Computed values

| Formula | System | Method | Remark | Result |
|---|---|---|---|---|
| AsH3 on Ge(100)-(2×1) with each dimer atom capped by a single H | adsorbed as the whole molecule, 0.78 per square nanometre | rev-vdW-DF2//r2SCAN+rVV10 | not checked against measurements | adsorption energy (negative if bound) -0.19 eV |
| silicon-doped HfO2, antipolar orthorhombic phase (Pbca), dopant concentration 6.25% of cation sites | in-plane lattice fixed to the polar phase's (111) plane at +1% biaxial strain, most stable orientation of this phase, one Hf30Si2O64 special quasirandom structure | r2SCAN+rVV10 | - | volume per cation site 33.04 Å³; mean in-plane stress (positive if tensile) 4.9 GPa |
| amorphous In-Ga mixed oxide with a molar In-to-Ga ratio of 3:1 | O atom (neighbours Ga at 1.82 Å (which has 4 O), In at 2.08 Å (5 O), In at 2.13 Å (5 O); 2.39 Å from the defect) at an O vacancy (charge +2; the missing O was bonded to 4 In; nearest metals In at 2.4 Å, In at 2.5 Å, In at 2.6 Å, In at 3.1 Å and In at 3.2 Å) | HSE06 ΔSCF on r2SCAN geometries | not checked against measurements; a learned potential made the glass; includes a lasting rearrangement of the glass; without the cell's charged background, about 0.2 eV higher per unit of positive charge | core-level O 1s binding-energy shift (relative to its element's mean in the defect-free film) 0.36 eV |
| Heusler LuCu2In | Fuchs–Sondheimer p = 0, no grain-boundary scattering, averaged over orientations | r2SCAN + spin-orbit coupling + a Boltzmann size-effect model | not checked against measurements; its bulk resistivity comes from a calculation that missed its lab check | square-wire resistivity at 295 K (5 nm wide) 42.3 μΩ cm; square-wire resistivity at 295 K (10 nm wide) 28.1 μΩ cm; square-wire resistivity at 295 K (20 nm wide) 20.9 μΩ cm; square-wire resistivity at 295 K (50 nm wide) 16.7 μΩ cm |
| N vacancy close to the Al0.25Ga0.75N(0001)/Al2O3 interface | 1.5 Å into the Al0.25Ga0.75N from interface 1, the Ga face, (0001), of Al0.25Ga0.75N against Al2O3, total charge +1, reaction: the N vacancy + H2 → 2 H on its cations | DFT-r2SCAN | one path at one site in one model; the H2 is bound to the site; the start is hardly a minimum; only H's modes are counted, with one too many at the saddle; not checked against measurements | zero-point correction to the forward barrier (with hydrogen) -0.021 eV; zero-point correction to the forward barrier (with deuterium) -0.015 eV; zero-point correction to the reverse barrier (with hydrogen) 0.014 eV; zero-point correction to the reverse barrier (with deuterium) 0.010 eV; zero-point correction to the reaction energy (with hydrogen) -0.035 eV; zero-point correction to the reaction energy (with deuterium) -0.025 eV |
| amorphous Ta2O5 surface with an OH density of 4.7 nm⁻² | acetylacetone (enol) adsorbed, lateral cell area: 1.27 nm² | r2SCAN+rVV10 | not checked against measurements; one patch of a glass that a learned potential made; the slab has a lower form | molecular adsorption energy (negative if bound) -1.36 eV |
| a-InGaZnO4 at a low density of 4.75 g/cm³ | Zn atom (neighbours O at 1.92, 1.92, 1.99 and 2.08 Å; nearest metal Ga at 3.04 Å; 3.24 Å from the defect) at interstitial H (charge 0; as H on metal; nearest metals Zn at 1.6 Å, In at 2.1 Å, Zn at 3.2 Å, In at 3.5 Å and Ga at 3.6 Å) | LAK on r2SCAN geometries | a learned potential made the glass; the structure isn't a minimum in HSE06; this form is never the stable one in HSE06 | net s spin on the atom (in its PAW sphere) -0.002 electrons; net p spin on the atom (in its PAW sphere) -0.003 electrons; net d spin on the atom (in its PAW sphere) 0.013 electrons |
| (001) face of silicon (2×1 structure, rest of the surface covered with H) | band of the Ge-H stretch of GeH bonded to Ge and two Si (one mode per cell) at the reacting site after the step GeH4(g) → GeH3* + H* (at the two atoms of one dimer (bare Ge and bare Ge)), lateral cell size 2.4 nm² | rev-vdW-DF2 | the product may have lower forms | harmonic wavenumber 1977 cm-1 |